Formula & Case & Theory & Remark & Hf 4f7/2 core-electron binding energy (CEBE) from the adsorbate-free substrate's vacuum level on a scale anchored to one measured line [eV] \\
\hline
amorphous HfO$_2$ with 6.7 OH groups/nm² & surface Hf atom (bonded to 6 O, and to C of the adsorbate; 3.3 Å below the adsorbate-free surface's top heavy atom) beside intact adsorbed CO, coverage 0.84 × 10¹⁴ cm⁻² & r²SCAN ΔSCF on r²SCAN+rVV10 geometries & its lab check passed, but had no case like this; one small patch, and a learned potential made the glass; its calibration, in a metal, may not carry over; less sure for a transition metal in a compound & 20.81 \\